First-principles data

Crystal	Space group	System	Theory	Remark	CBM effective mass [m_0]	expt.
ScAl3N4	C2/m, No. 12	at the lattice parameters of GaAl3N4	GLLB-SC	-	0.75	-
CaSrHf2O6	Amm2, No. 38	-	DFT (r2SCAN)	-	0.75	-
ScAlO3	R3c, No. 161	-	LAK	doubtful	3.01	-
Na6CdI8	Fm-3m	-	r2SCAN+D3(BJ)	-	0.44	-
cubic AlAs	-	+2.4% strain applied along the [001] axis	PBE+D3(BJ)	-	0.44	unstrained AlAs (F-43m): electron mass = 0.71 m_e (density-of-states, X minimum)
tetragonal SnTiO3	P4mm, No. 99	-	PBEsol+U	doubtful	1.10	-
PbGeSiO6	P2, No. 3	-	LAK	-	0.62	-
SnGeSi2O8	Immm, No. 71	-	DFT (r2SCAN)	-	0.33	-
Zr3Si3N8	R3	-1.5% biaxial strain in the (0001) plane	DFT (PBE)	-	1.17	-
ZrSiO4	I-4m2	-	DFT (PBE)	doubtful	1.19	-
tetragonal Ruddlesden-Popper Sr3Hf2O7	-	1.5 GPa	DFT (r2SCAN)	-	0.51	-
NaBiO2	C2/c, No. 15	+1.5% strain applied along the [001] axis	PBE+D4	-	0.37	-
HfTiSn2O8	I-42m	-	mBJ	-	0.63	-
La3AgGeS7	P63, No. 173	biaxial ε∥ = +1%, (0001) plane	DFT (PBE)	-	1.15	-
Ga2AlN3	Cmc21	-2.4% biaxial strain in the (001) plane	DFT (LDA)	-	0.25	-
InGa5N6	R3, No. 146	biaxial ε∥ = -0.8%, (11-20) plane	GLLB-SC	-	0.16	-